Calculated properties

clean (100)-oriented TiN surface, reaction phenol → C6H5O* + H* (by C-H scission, with the H going to the surface's N), 1.16 nm² supercell
functional: r2SCAN+rVV10
H–N separation at the saddle point for the bond that forms: 1.24 angstrom
C–H separation at the saddle point for the bond that breaks: 1.50 angstrom
lower bound for the imaginary normal-mode frequency of the first-order saddle point: 1108 cm-1

amorphous Si3N4 with 4.3 NH2 and 4.3 NH per nm², carrying the product of N-H* + Mo(NMe2)4 → N-Mo(NMe2)3* + HNMe2, reaction Mo(NMe2)3* + H2 → MoH(NMe2)2* + HNMe2, 1.16 nm² cell
functional: r2SCAN+rVV10
remark: one patch of a glass that a learned potential made; the reference surface relaxed to a lower form; the slab has a lower form
H–N separation at the saddle point for the bond that forms: 1.32 angstrom
Mo–H separation at the saddle point for the bond that forms: 1.92 angstrom
H-H distance at the transition state, for a bond that the reaction breaks: 1.01 angstrom
Mo–N separation at the saddle point for the bond that breaks: 2.10 angstrom
lower bound for the imaginary normal-mode frequency of the first-order saddle point: 1146 cm-1
ZPE(TS) − ZPE(separated reactants): 0.12 eV

silanol-terminated SiO₂(101) in the α-cristobalite structure, α_OH = 4.9 OH/nm² (single silanols only), reaction O-H* + SiMe3(OMe) + NH3 → O-SiMe3* + MeOH + NH3 (first ligand exchange), 1.63 nm² surface cell
functional: r2SCAN+rVV10
remark: the saddle covers only a later part of the step
TS distance between the H and N atoms that become bonded: 1.02 angstrom
TS distance between the H and O atoms that become bonded: 1.13 angstrom
TS distance between the Si and O atoms that become bonded: 1.82 angstrom
transition-state interatomic distance of the N–H bond broken in the reaction: 1.38 angstrom
transition-state interatomic distance of the O–H bond broken in the reaction: 3.05 angstrom
transition-state interatomic distance of the Si–O bond broken in the reaction: 1.87 angstrom